{"formula": "HfWO4", "sg": "P4/mmm", "xc": "GGA-PBE", "density of states within about 0.2 eV of the Fermi energy [states/eV per atom]": 0.706}